DFT results

formula; space group; functional; theoretical density [g/cm³]; energy relative to competing phases [meV/atom]; cohesive energy per atom [eV/atom]; observed
MgGa3OS4Cl; No. 164; r²SCAN+rVV10; 3.60; 77; 4.01; -
TiO2; No. 12; r²SCAN; 3.46; 45; 6.74; "TiO2 (phase not stated): cohesive energy = 6.609 eV per atom (standard enthalpy of atomisation at 298 K); TiO2 (rutile, P42/mnm): density = 4260 kg/m³ (298 K)"